First-principles data

Cu₃Ir in No. 187
functional: HISS+SOC
remark: doubtful
average electron speed at the Fermi level: 6.478 10⁵ m/s

GaPdZr in No. 187
functional: r2SCAN+SOC
average electron speed at the Fermi level: 4.278 10⁵ m/s

La2PdCu in Fm-3m
functional: DFT-LDA
remark: doubtful
average electron speed at the Fermi level: 3.646 10⁵ m/s

RhMoHfTa in No. 99
functional: WC
remark: doubtful
average electron speed at the Fermi level: 3.231 10⁵ m/s

Fe2SnGe in P4/mmm
functional: vdW-DF3-opt1
remark: doubtful
average electron speed at the Fermi level: 1.823 10⁵ m/s

Bi₂SnPd in No. 65, on the lattice of PdSnSb2
functional: GGA-PBEsol
remark: doubtful
average electron speed at the Fermi level: 8.784 10⁵ m/s

InZnMg₂ in No. 65
functional: vdW-DF3-opt1
average electron speed at the Fermi level: 10.89 10⁵ m/s

ZnSbAs2 in Cm
functional: DFT-LDA
remark: doubtful
average electron speed at the Fermi level: 7.327 10⁵ m/s

Ga₂LiGe in No. 123
functional: WC
remark: doubtful
average electron speed at the Fermi level: 12.98 10⁵ m/s

Pd3Ag in Pm-3m
functional: MVS
remark: doubtful
average electron speed at the Fermi level: 2.956 10⁵ m/s

CdAu in No. 166
functional: GGA-PBEsol
remark: doubtful
average electron speed at the Fermi level: 11.82 10⁵ m/s

Ni₃V in No. 139, on the lattice of TaNi3
functional: r2SCAN meta-GGA
average electron speed at the Fermi level: 2.628 10⁵ m/s
largest atomic spin magnetic moment: 0.000 Bohr magnetons
Drude plasma energy ħω_p averaged over directions: 3.610 eV
in-plane Drude plasma frequency: 3.624 eV
Drude ħω_p (c-axis component): 3.582 eV
orientation-averaged ρλ product: 13.12 10⁻¹⁶ Ω m²

InLaAgSr in No. 99
functional: SCAN+rVV10
remark: doubtful
average electron speed at the Fermi level: 3.360 10⁵ m/s

SnMg in No. 187
functional: r2SCAN meta-GGA
remark: doubtful
average electron speed at the Fermi level: 12.28 10⁵ m/s

NbRuMo2 in F-43m
functional: HSE06 hybrid DFT
remark: doubtful
average electron speed at the Fermi level: 4.179 10⁵ m/s

NiAs-type ScTe
functional: GGA-PBEsol
remark: doubtful
average electron speed at the Fermi level: 3.126 10⁵ m/s